Computed values

| compound | symmetry | case | functional | result |
|---|---|---|---|---|
| Ca2InIr2(100) surface | P4/mbm, #127 | 6.9 Å film | LDA | density of states within about 0.2 eV of the Fermi energy 0.704 states/eV per atom |
| IrSbAs | P21/c | (100) surface, 11.6 Å film | r²SCAN+D3(BJ)-ATM | electron affinity χ 4.86 eV |